When trigonal Ca₃Bi₂ in P3̄m1, trigonal is calculated with DFT-PBEsol (remark: without LO-TO splitting), the highest zone-center phonon is 173 cm-1. We ran DFT (r2SCAN) on In2AlBAs4 in Amm2 (on the lattice of In2AlBP4) (remark: without LO-TO splitting) and found that its highest zone-center phonon is 608 cm-1. When trigonal Ni₃Ga₂Ge in P3̄m1, trigonal is calculated with SevenNet-0 (machine-learned potential) (remark: without LO-TO splitting), the highest zone-center phonon is 211 cm-1. When monoclinic CsRbGaInO₄ in P2/m, monoclinic is calculated with DFT-PBEsol (remark: without LO-TO splitting), the highest zone-center phonon is 506 cm-1. We ran DFT-PBEsol on tetragonal Hf₂PdAu₃ in P4mm, tetragonal (remark: without LO-TO splitting) and found that its highest zone-center phonon is 168 cm-1. When unstrained Se (trigonal, P3121) is measured, the highest zone-centre phonon is 237 cm⁻¹ (A1 mode, Raman scattering). When trigonal Se (uniaxial strain ∥ [0001]: +2%) is calculated with r²SCAN+D3(BJ) (remark: without LO-TO splitting), the highest zone-center phonon is 230 cm-1. When rhombohedral Ba₂LuBiO₆ in R3̄, rhombohedral is calculated with DFT-PBEsol (remark: without LO-TO splitting), the highest zone-center phonon is 666 cm-1. When tetragonal SrCuRuGe₂ in I4̄m2, tetragonal is calculated with MACE-MPA-0 (machine-learned potential) (remark: without LO-TO splitting), the highest zone-center phonon is 208 cm-1. When monoclinic In₃Ga₃Sb₂P₄ in Cm, monoclinic ((001) plane strained biaxially by -1.6%) is calculated with DFT-PBEsol (remark: without LO-TO splitting), the highest zone-center phonon is 348 cm-1. We ran GFN1-xTB (tight binding) on ZrMoS4 in Pm (+3% biaxial strain in the (001) plane, other dimensions held) (remark: doubtful: it relaxed to a cell whose proportions differ from the given one's by over 8%; without LO-TO splitting) and found that its highest zone-center phonon is 328 cm-1. We ran rVV10 on monoclinic TeBr₃ in Cm, monoclinic (pressurized to 2 GPa) (remark: without LO-TO splitting) and found that its highest zone-center phonon is 213 cm-1. We ran DFT-PBEsol on cubic V₇Ru in Im3̄m, cubic (remark: without LO-TO splitting) and found that its highest zone-center phonon is 300 cm-1. When orthorhombic Mo₂CoB₂ in Immm, orthorhombic ((001) plane strained biaxially by +0.5%) is calculated with DFT (r2SCAN) (remark: without LO-TO splitting), the highest zone-center phonon is 624 cm-1. When rhombohedral Ni₃C is calculated with DFT-PBEsol (remark: without LO-TO splitting), the highest zone-center phonon is 705 cm-1. We ran DFT-PBEsol on cubic Pt₃Al in Pm3̄m, cubic ((110) plane strained biaxially by -1.6%) (remark: without LO-TO splitting) and found that its highest zone-center phonon is 242 cm-1. We ran DFT-PBEsol on Zn5Se2Te3 in R3m (remark: without LO-TO splitting) and found that its highest zone-center phonon is 224 cm-1. We ran PET-MAD-S 1.6 (machine-learned potential) on orthorhombic Hf₂RuN₃ in Immm, orthorhombic (fixed Hf₂NbN₃ cell) (remark: without LO-TO splitting) and found that its highest zone-center phonon is 498 cm-1. We ran DFT-PBEsol on tetragonal BaNi₂Ga₂ in I4/mmm, tetragonal (remark: without LO-TO splitting) and found that its highest zone-center phonon is 197 cm-1. When NaGaO2 in I-42d (-1% biaxial strain in the (100) plane) is calculated with DFT-PBEsol (remark: without LO-TO splitting), the highest zone-center phonon is 715 cm-1. We ran PET-MAD-S 1.6 (machine-learned potential) on trigonal RbCdYF₆ in P312, trigonal (remark: without LO-TO splitting) and found that its highest zone-center phonon is 450 cm-1. When cubic Pt₆MgAl in Fm3̄m, cubic is calculated with DFT-PBEsol (remark: without LO-TO splitting), the highest zone-center phonon is 295 cm-1. When tetragonal HfIr₂Ga in I4/mmm, tetragonal ((001) plane strained biaxially by -2.4%) is calculated with DFT (r2SCAN) (remark: without LO-TO splitting), the highest zone-center phonon is 213 cm-1. When LaRu2BGe2 in P4/mmm is calculated with DFT-PBEsol (remark: without LO-TO splitting), the highest zone-center phonon is 551 cm-1. We ran DFT-PBEsol on NbAuAl in I4mm (remark: without LO-TO splitting) and found that its highest zone-center phonon is 322 cm-1. When rhombohedral GeBiTe₃ in R3̄, rhombohedral (uniaxial strain ∥ [11̄00]: +4.5%) is calculated with r²SCAN+D3(BJ) (remark: without LO-TO splitting), the highest zone-center phonon is 289 cm-1. We ran hybrid DFT (HSE06) on Ir2CuSn in Fm-3m (remark: without LO-TO splitting) and found that its highest zone-center phonon is 203 cm-1. We ran DFT-PBEsol on monoclinic La₁₀PN in P2/m, monoclinic (remark: without LO-TO splitting) and found that its highest zone-center phonon is 335 cm-1. When tetragonal Cd₂HgZnSe₄ in P4̄m2, tetragonal is calculated with DFT (r2SCAN) (remark: without LO-TO splitting), the highest zone-center phonon is 204 cm-1. We ran DFT-PBEsol on monoclinic Cs₄Ca₂Te₃S in Cm, monoclinic (remark: without LO-TO splitting) and found that its highest zone-center phonon is 278 cm-1. When tetragonal SrHg₂In₂ in I4/mmm, tetragonal (fixed SrHg₂Al₂ cell) is calculated with DFT (r2SCAN) (remark: without LO-TO splitting), the highest zone-center phonon is 174 cm-1. When BaSrHgSb2 in Cmc21 is calculated with DFT (r2SCAN) (remark: without LO-TO splitting), the highest zone-center phonon is 149 cm-1. When beta-TeO₃ (uniaxial strain ∥ [0001]: -1.5%) is calculated with DFT-PBEsol (remark: without LO-TO splitting), the highest zone-center phonon is 805 cm-1.